Simulation summary

DFT-PBEsol predicts that a (111)-oriented film of MgZr3 (about 10 Å thick, with titanium in place of the outermost magnesium) has an electron work function of 4.3 eV.
DFT-PBE gives the (100) YPt2Ga2 surface (space group I4/mmm) (8.3 Å thick) an electron work function of 4.1 eV.
DFT-PBEsol predicts that the (001) AgCu surface (space group P4/nmm) (7.2 Å thick) has an electron work function of 4.4 eV.
rVV10 gives an ultrathin sheet of WReS3Te (space group P21/m) (1-layer) (remark: doubtful) an electron work function of 4.9 eV.
DFT-PBEsol predicts that the (110) CsCl-type MgSc surface (12.6 Å thick) has an electron work function of 3.8 eV.
DFT (LDA) gives the (10-10) MgCd2O3 surface (space group P-3m1) (8.4 Å thick) an electron work function of 5.5 eV.
DFT-PBE predicts that the (100) tetragonal molybdenum dioxide surface (9.3 Å thick) has an electron work function of 4.7 eV. Experimentally, MoO2 (P21/c) has a work function of 5.9 eV (photoemission spectroscopy).
DFT (r2SCAN) gives the (010) HfMoAs4 surface (space group Cm) (8.4 Å thick) an electron work function of 4.5 eV.